Computed values

crystal	symmetry	case	functional	substitution energy [eV]
Mo1 Ni5	P-62m, no. 189	vanadium replacing Mo, 1 in 6	MACE-MPA-0 (machine-learned potential)	-0.51